Simulation summary

formula, symmetry, system, functional, result
(010)-oriented Cs2AgVS4 surface, Fddd, 17.4-Å-thick slab, HSE06 hybrid DFT, mean nearest-neighbor separation 2.516 angstrom; extent of the slab's atomic coordinates along the surface normal 16.38 angstrom; shortest nearest-neighbor distance 2.130 angstrom
(001)-oriented orthorhombic SmVO3 surface, -, 8.1-Å-thick slab, DFT (PBEsol), mean nearest-neighbor separation 1.978 angstrom; extent of the slab's atomic coordinates along the surface normal 7.293 angstrom; shortest nearest-neighbor distance 1.774 angstrom
(001)-oriented cerium iodosulfide surface, Pbca, 3.7-Å-thick slab, DFT (PBEsol), mean nearest-neighbor separation 2.780 angstrom; extent of the slab's atomic coordinates along the surface normal 3.547 angstrom; shortest nearest-neighbor distance 2.572 angstrom
(010)-oriented CoPt2Cu4 surface, Immm, 3.6-Å-thick slab, r2SCAN meta-GGA, mean nearest-neighbor separation 2.476 angstrom; extent of the slab's atomic coordinates along the surface normal 2.533 angstrom; shortest nearest-neighbor distance 2.425 angstrom
(110)-oriented Nb8Ni surface, I4/mmm, 20.3-Å-thick slab, r2SCAN meta-GGA, mean nearest-neighbor separation 2.758 angstrom; extent of the slab's atomic coordinates along the surface normal 18.01 angstrom; shortest nearest-neighbor distance 2.680 angstrom
rubidium(I) oxide, -, "film with its surfaces parallel to the (10-10) planes, approximately 14 Å thick, with K on the outermost Rb sites", DFT (PBEsol), mean nearest-neighbor separation 2.626 angstrom; thickness between the outermost atoms 13.05 angstrom; substituent–host nearest-neighbor distance in the film 2.494 angstrom
(001)-oriented PtCu8 surface, I4/mmm, 3.6-Å-thick slab, r2SCAN meta-GGA, mean nearest-neighbor separation 2.464 angstrom; extent of the slab's atomic coordinates along the surface normal 1.756 angstrom; shortest nearest-neighbor distance 2.451 angstrom
(100)-oriented ScAlGe surface, C2/m, 4.1-Å-thick slab, r2SCAN meta-GGA, mean nearest-neighbor separation 2.628 angstrom; extent of the slab's atomic coordinates along the surface normal 2.435 angstrom; shortest nearest-neighbor distance 2.569 angstrom
(110)-oriented Sr2Sn3O8 surface, C2/m, 11.1-Å-thick slab, HSE06 hybrid DFT, mean nearest-neighbor separation 2.085 angstrom; extent of the slab's atomic coordinates along the surface normal 9.548 angstrom; shortest nearest-neighbor distance 1.913 angstrom
ThSe2Cl2, C2/m, "sheet, 3 layers", r2SCAN+D3(BJ), mean nearest-neighbor separation 2.614 angstrom; thickness between the outermost atoms 17.20 angstrom; average layer spacing d_avg 6.367 angstrom
(100)-oriented Zn7Al surface, I4/mmm, 9.7-Å-thick slab, r2SCAN meta-GGA, mean nearest-neighbor separation 2.713 angstrom; extent of the slab's atomic coordinates along the surface normal 7.993 angstrom; shortest nearest-neighbor distance 2.697 angstrom
SnGeTe3, Ima2, "(010) surface, 6.3 Å film", DFT (PBEsol), mean nearest-neighbor separation 2.798 angstrom; extent of the slab's atomic coordinates along the surface normal 4.172 angstrom; shortest nearest-neighbor distance 2.723 angstrom
(010)-oriented barium magnesium tetrafluoride surface, Cmc2_1, 14.6-Å-thick slab, HSE06 hybrid DFT, mean nearest-neighbor separation 2.079 angstrom; extent of the slab's atomic coordinates along the surface normal 12.95 angstrom; shortest nearest-neighbor distance 1.928 angstrom
(10-11)-oriented tin ditelluride surface, P-3m1, 9.3-Å-thick slab, DFT (PBEsol), mean nearest-neighbor separation 2.977 angstrom; extent of the slab's atomic coordinates along the surface normal 7.973 angstrom; shortest nearest-neighbor distance 2.938 angstrom
(100)-oriented V5Ga3 surface, I-4m2, 7.3-Å-thick slab, r2SCAN meta-GGA, mean nearest-neighbor separation 2.545 angstrom; extent of the slab's atomic coordinates along the surface normal 6.018 angstrom; shortest nearest-neighbor distance 2.451 angstrom
(100)-oriented Zr4NbN4 surface, I4/m, 10.6-Å-thick slab, r2SCAN meta-GGA, mean nearest-neighbor separation 2.164 angstrom; extent of the slab's atomic coordinates along the surface normal 9.958 angstrom; shortest nearest-neighbor distance 2.066 angstrom